Q: What does mBEEF give for orthorhombic Sr2Ni3(110) surface in Cmce, #64 (4.5 Å thick film) (remark: doubtful: it includes the strain energy of another functional's geometry)?
A: The surface energy is 0.61 J/m^2.

Task: estimate the r²SCAN result for the (0001) surface of Ag3CuIn3 in P63/mmc (11.2 Å film).
Answer: surface energy 0.77 J/m^2

Task: estimate the HSE06 result for cubic IrRhZnGa(110) surface in F-43m, #216 (8.5 Å thick film) (remark: doubtful: it includes the strain energy of another functional's geometry).
Answer: surface energy 2.00 J/m^2

Task: estimate the HSE06 result for the (110) surface of KNa2P in Fm-3m (10.1 Å film).
Answer: surface energy 0.34 J/m^2

Task: estimate the PBEsol result for tetragonal U2O2Te(101) surface in I4/mmm, #139 (7.4 Å thick film).
Answer: surface energy 1.17 J/m^2

Task: estimate the r²SCAN result for the (010) surface of Ru3Co2Cu in Amm2 (5.2 Å film) (remark: doubtful: it includes the strain energy of another functional's geometry).
Answer: surface energy 2.65 J/m^2

Q: What does r²SCAN give for hexagonal Zr3Co2Cu3(10-10) surface in P-62m, #189 (11.3 Å thick film)?
A: The surface energy is 2.22 J/m^2.

Task: estimate the SOGGA result for tetragonal LaPdNiGe2(100) surface in P4/nmm, #129 (6.3 Å thick film).
Answer: surface energy 1.49 J/m^2